Formula & Symmetry & Theory & Bulk modulus [GPa] \\
\hline
diphosphorus trisulfide & P2_1/c & r2SCAN+rVV10 & 20 \\